Task: estimate the r²SCAN result for BaYMn2O5 (P4/mmm).
Answer: ΔE_f -2.82 eV/atom

Task: estimate the PBE result for Ba4Bi2S (I-42d).
Answer: ΔE_f -1.24 eV/atom

Q: What does r²SCAN+U+rVV10 give for Cs2CuMnBr6 (Cmc21)?
A: The ΔE_f is -1.37 eV/atom.

Task: estimate the r²SCAN+rVV10 result for GdSiTe3 (R-3).
Answer: ΔE_f -0.87 eV/atom

Task: estimate the r²SCAN result for YPdZn2 (Pmmn).
Answer: ΔE_f -0.59 eV/atom

Task: estimate the r²SCAN result for Zr6SnBAs (P-6).
Answer: ΔE_f -0.71 eV/atom

Q: What does r²SCAN give for Na5Fe6Ge2As4 (Cmm2)?
A: The ΔE_f is -0.22 eV/atom.

Q: What does PBE give for KTlO (C2/m)?
A: The ΔE_f is -0.96 eV/atom.